formula & space group & method & ρ [g/cm^3] & E_compound − E_competing phases [meV per atom] \\
\hline
BaCrP₂O₇ & P1̄ & r2SCAN+U & 4.15 & 1 \\